Calculated properties

tetragonal Tl<sub>2</sub>GeS in I-42d, #122 by HISS → mean atomic volume 29 Å^3/atom